Computed values

| Formula | Symmetry | Theory | Hole mass (harmonic mean over directions) [m_e] |
|---|---|---|---|
| LaInZnTe3 | Cmcm | BEEF-vdW | 0.454 |